DFT results

Crystal, Symmetry, Theory, Result
Sr6Bi2AsS, P21/c, r²SCAN+rVV10, magnetic moment per atom 0.10 μB/atom
ordered TiGe0.5Si1.5, Pmmn, r2SCAN, elastic shear modulus 105 GPa; modulus of elasticity in tension 249 GPa; ν 0.18; ρ_calc 4.77 g/cc; modulus of hydrostatic compression 125 GPa; universal anisotropy index A^U 0.31